pair of neutral C and Ar atoms in vacuum, lowest state found, referenced to the free atoms by scalar-relativistic CCSD(T) (remark: not checked against measurements) => interatomic potential at 0.1 Å 8156.3 eV, interatomic potential at 0.125 Å 5743.2 eV, interatomic potential at 0.15 Å 4261.0 eV, interatomic potential at 0.2 Å 2576.5 eV, interatomic potential at 0.25 Å 1658.0 eV, interatomic potential at 0.3 Å 1108.0 eV
pair of neutral Sc and Mo atoms in vacuum, lowest state found, referenced to the free atoms by scalar-relativistic LDA (remark: not checked against measurements) => interatomic potential at 0.25 Å 9222.1 eV, interatomic potential at 0.3 Å 6120.5 eV, interatomic potential at 0.35 Å 4166.6 eV, interatomic potential at 0.4 Å 2881.0 eV, interatomic potential at 0.45 Å 2063.6 eV, interatomic potential at 0.5 Å 1518.6 eV
pair of neutral Ti and Mo atoms in vacuum, lowest state found, referenced to the free atoms by scalar-relativistic Hartree-Fock (remark: not checked against measurements) => interatomic potential at 0.25 Å 9610.1 eV, interatomic potential at 0.3 Å 6402.4 eV, interatomic potential at 0.35 Å 4311.6 eV, interatomic potential at 0.4 Å 2989.1 eV, interatomic potential at 0.45 Å 2149.8 eV, interatomic potential at 0.5 Å 1582.6 eV
an isolated pair of neutral Co and Ni atoms, lowest electronic state found, relative to the separate atoms by scalar-relativistic CCSD(T) (remark: not checked against measurements) => interatomic potential at 1.5 Å 4.304 eV, interatomic potential at 1.8 Å -0.294 eV, interatomic potential at 2 Å -1.059 eV
pair of neutral Ar and Ni atoms in vacuum, lowest state found, referenced to the free atoms by scalar-relativistic r2SCAN (remark: not checked against measurements) => interatomic potential at 1.1 Å 40.06 eV, interatomic potential at 1.2 Å 25.43 eV, interatomic potential at 1.3 Å 15.91 eV, interatomic potential at 1.4 Å 9.806 eV, interatomic potential at 1.5 Å 5.983 eV, interatomic potential at 1.6 Å 3.662 eV
an isolated pair of neutral Si and K atoms, lowest electronic state found, relative to the separate atoms by scalar-relativistic PBE0 (remark: not checked against measurements) => interatomic potential at 0.15 Å 9538.3 eV, interatomic potential at 0.2 Å 5484.7 eV, interatomic potential at 0.25 Å 3453.7 eV, interatomic potential at 0.3 Å 2355.1 eV, interatomic potential at 0.35 Å 1705.5 eV, interatomic potential at 0.4 Å 1219.7 eV
an isolated pair of neutral Br and Hf atoms, lowest electronic state found, relative to the separate atoms by scalar-relativistic LDA (remark: not checked against measurements; lacks spin-orbit coupling, which matters here) => interatomic potential at 1.8 Å 1.210 eV, interatomic potential at 2 Å -3.172 eV, interatomic potential at 2.2 Å -4.811 eV
isolated system of two neutral hafnium atoms, lowest state found, referenced to the free atoms by scalar-relativistic r2SCAN (remark: not checked against measurements; lacks spin-orbit coupling, which matters here) => interatomic potential at 1.8 Å 3.188 eV, interatomic potential at 2 Å -0.589 eV, interatomic potential at 2.2 Å -2.023 eV
pair of neutral Sc and Ni atoms in vacuum, lowest state found, referenced to the free atoms by scalar-relativistic Hartree-Fock (remark: not checked against measurements) => interatomic potential at 0.2 Å 10909.1 eV, interatomic potential at 0.25 Å 6665.7 eV, interatomic potential at 0.3 Å 4270.2 eV, interatomic potential at 0.35 Å 2877.4 eV, interatomic potential at 0.4 Å 2033.9 eV, interatomic potential at 0.45 Å 1486.0 eV
pair of neutral Br and Xe atoms in vacuum, lowest state found, referenced to the free atoms by scalar-relativistic Hartree-Fock (remark: not checked against measurements) => interatomic potential at 0.3 Å 11022.5 eV, interatomic potential at 0.35 Å 7534.3 eV, interatomic potential at 0.4 Å 5221.3 eV, interatomic potential at 0.45 Å 3700.5 eV, interatomic potential at 0.5 Å 2715.4 eV, interatomic potential at 0.6 Å 1575.3 eV
an isolated pair of neutral B and Mo atoms, lowest electronic state found, relative to the separate atoms by scalar-relativistic Hartree-Fock (remark: not checked against measurements) => interatomic potential at 1.5 Å 3.533 eV, interatomic potential at 1.6 Å 2.302 eV
an isolated pair of neutral Li and Y atoms, lowest electronic state found, relative to the separate atoms by scalar-relativistic MP2 (remark: not checked against measurements; less sure, as one determinant describes the pair poorly) => interatomic potential at 1.3 Å 10.52 eV, interatomic potential at 1.4 Å 7.376 eV, interatomic potential at 1.5 Å 5.296 eV, interatomic potential at 1.6 Å 3.899 eV
an isolated pair of neutral Re and Au atoms, lowest electronic state found, relative to the separate atoms by scalar-relativistic CCSD(T) (remark: not checked against measurements; lacks spin-orbit coupling, which matters here) => interatomic potential at 1.1 Å 199.8 eV, interatomic potential at 1.2 Å 125.9 eV, interatomic potential at 1.3 Å 80.17 eV, interatomic potential at 1.4 Å 51.31 eV, interatomic potential at 1.5 Å 33.13 eV, interatomic potential at 1.6 Å 21.64 eV
pair of neutral Ga and Cs atoms in vacuum, lowest state found, referenced to the free atoms by scalar-relativistic LDA (remark: not checked against measurements) => interatomic potential at 1.3 Å 56.77 eV, interatomic potential at 1.4 Å 39.19 eV, interatomic potential at 1.5 Å 27.13 eV, interatomic potential at 1.6 Å 18.81 eV, interatomic potential at 1.8 Å 8.986 eV, interatomic potential at 2 Å 4.114 eV
pair of neutral Sb and Lu atoms in vacuum, lowest state found, referenced to the free atoms by scalar-relativistic PBE0 (remark: not checked against measurements) => interatomic potential at 0.9 Å 432.4 eV, interatomic potential at 1 Å 275.2 eV, interatomic potential at 1.1 Å 180.3 eV, interatomic potential at 1.2 Å 119.6 eV, interatomic potential at 1.3 Å 79.67 eV, interatomic potential at 1.4 Å 53.03 eV
isolated system of two neutral indium atoms, lowest state found, referenced to the free atoms by scalar-relativistic MP2 (remark: not checked against measurements) => interatomic potential at 0.9 Å 426.2 eV, interatomic potential at 1 Å 277.3 eV, interatomic potential at 1.1 Å 181.8 eV, interatomic potential at 1.2 Å 117.1 eV, interatomic potential at 1.3 Å 74.94 eV, interatomic potential at 1.4 Å 48.19 eV